Calculated properties

gaseous GaH2(hmds), name: (bis(trimethylsilyl)amido)dihydridogallium by r2SCAN-D4//ωB97X-D3(BJ) (remark: this method's mean absolute error is over its lab check's limit) => vertical ionisation energy (VIE) 8.33 eV
lone Re ad-atom on Al(111) by transition-state theory on r2SCAN+rVV10 (remark: this method missed its lab check on barriers; the adatom is metastable, as it's lower once it enters or rearranges the surface; functionals disagree on its spin; the prefactor is assumed, and may be tenfold off) => Γex per path for adatom exchange with a surface atom at 25 °C 1.3e+11 s⁻¹, Γex per path for adatom exchange with a surface atom at 100 °C 3.5e+11 s⁻¹
InP(110) slab, initially bare, with I surface coverage of 5.4 atoms per square nanometre, reaction HI(g) → I(surface) + 1/2 H2(g), 1.47 nm² cell by r2SCAN+rVV10 (remark: this method missed its lab check on metals; a rebuilt layer, which a real surface needn't reach) => mean reaction energy between zero coverage and this coverage -1.35 eV
gaseous BMe3(thf), name: trimethyl(tetrahydrofuran)boron by G0W0@ωB97X-D3(BJ)//ωB97X-D3(BJ) (remark: not checked against measurements) => negative of the energy of occupied level 17 relative to vacuum, counted from the highest, degenerate levels grouped 20.5 eV, negative of the energy of occupied level 18 relative to vacuum, counted from the highest, degenerate levels grouped 21.1 eV, negative of the energy of occupied level 19 relative to vacuum, counted from the highest, degenerate levels grouped 22.3 eV, negative of the energy of occupied level 20 relative to vacuum, counted from the highest, degenerate levels grouped 24.5 eV, negative of the energy of occupied level 21 relative to vacuum, counted from the highest, degenerate levels grouped 25.7 eV, negative of the energy of occupied level 22 relative to vacuum, counted from the highest, degenerate levels grouped 32.8 eV